First-principles data

Formula & Case & Theory & Remark & Result \\
\hline
x = 1.75 composition of a-SiOₓ modeled by Si₄₀O₇₀ & reaction Si-Si + H2O → Si-OH + H-Si of one molecule with one Si-Si bond, at one 2.35 Å bond picked for a low product and as typical, with the attacked Si bonded to 3 O and 1 Si, and the leaving Si to 3 O and 1 Si at angles of 102°, 103° and 132° to the bond & r2SCAN+rVV10 & not checked against measurements; the glass is a bond-switching model & E(pre-reaction complex) − E(empty glass) − E(free molecule) -0.63 eV \\
two-atom system of uncharged Sn and Bi in free space & best candidate found for the electronic ground state & scalar-relativistic r2SCAN & - & energy of the HOMO with the atoms 0.9 Å apart -2.49 eV; energy of the HOMO with the atoms 1 Å apart -2.17 eV; energy of the HOMO with the atoms 1.1 Å apart -2.50 eV; energy of the HOMO with the atoms 1.2 Å apart -2.99 eV; energy of the HOMO with the atoms 1.3 Å apart -3.48 eV; energy of the HOMO with the atoms 1.4 Å apart -3.91 eV \\
bare W(110) & reaction Hf(MeCp)2Me(OMe) → Hf(MeCp)2(OMe)* + Me* (Hf(MeCp)2Me(OMe) = methoxo(methyl)bis(methylcyclopentadienyl)hafnium) at a full inhibitor layer of butanal (bound by butanal → C4H7O* + ½ H2; 4.0 per nm²), 1.48 nm² cell & r2SCAN+rVV10 & not checked against measurements; an unconfirmed saddle & transition-state energy relative to the separated reactants 1.99 eV; activation barrier relative to the adsorbed state 2.76 eV; change in transition-state energy due to the inhibitor (inhibited − uninhibited, most favorable site on each) 5.07 eV \\
polar orthorhombic ZrO₂ (space group Pca2₁) & (001)-oriented film under +2% epitaxial (biaxial) strain, coherent switching in which polar and spacer layers interchange & r2SCAN+rVV10 & - & average displacement of the anions with respect to the cations 0.526 Å; anion effective charge Z_eff averaged over its displacement -1.88 e \\
CH3CH2CH2 adsorbed on Mo/Si-terminated tetragonal MoSi2(110) & - & rev-vdW-DF2 & - & closest C(ads)–Si(surf) contact 1.95 Å; closest H(ads)–Mo(surf) contact 2.06 Å; longest C-C bond length in the adsorbate 1.53 Å \\
Rh_Ti defect 1.0 Å beneath the Si-terminated (111) surface of C54-TiSi₂ & a < b < c setting & rev-vdW-DF2 & this method missed its lab check on pure metals; the clean surface is partly reconstructed & Rh-for-Ti substitution energy vs. solid rhodium and titanium -0.17 eV; energy of segregation from the corresponding site 4.7 Å deep to this site (negative if favorable) -0.99 eV \\
Si–O bond-breaking reaction of SiH₂(SiH₃)-OH (a cluster representing silicon) with H₃PO₄ in water & 3 additional explicit water molecules, 1 M etchant, associative mechanism & PBE0-D3(BJ)/SMD//B3LYP-D4 & this method missed its lab check; no saddle was found, so a constrained structure stands in for it & Gibbs free energy of TS2 (Si–O bond cleavage) relative to the separated reactants at 25 °C 33.9 kJ/mol \\
2H-MoS2 (P63/mmc) with Nb on 4.17% of the Mo sites (7.7×10²⁰ cm⁻³) & bulk layered crystal, periodic array of neutral dopants, at the undoped r2SCAN+rVV10 lattice, no spin-orbit coupling & LAK on r2SCAN+rVV10 geometries & the same calculation in HSE06 missed its lab check & optical effective mass of the valence-band holes 0.881 m₀; unscreened plasma energy ħω_p 1.10 eV \\